formula; case; method; remark; initial-state part of the Al 2p shift (relative to the same atom without the defect) [eV]
Al2O3 layer on the (0001) surface of Al0.25Ga0.75N; "Al atom (bonded to 3 N at 1.87 to 1.93 Å; 1.9 Å from the defect's centre; 3.5 Å into the Al0.25Ga0.75N from the interface at the Ga face (0001) of Al0.25Ga0.75N) at an N vacancy (charge 0; spin moment 1 μB; 4.0 Å into the Al0.25Ga0.75N from the interface at the Ga face (0001) of Al0.25Ga0.75N) in a stack"; PBEsol ΔSCF on HSE06 geometries; "atoms' shifts narrowly missed their lab check; one small model of the interface; the glass has partly ordered; the frozen core made Al's shifts 12% off in test molecules"; 0.66